Within r²SCAN, orthorhombic Al2Fe3Hf (Cmmm, orthorhombic) (remark: doubtful: the cell isn't fully relaxed) is found to have a computed band gap of 0.00 eV.
monoclinic Ga3InAs2Sb2 (Pm, monoclinic) was studied in HSE, where its computed band gap equals 0.38 eV.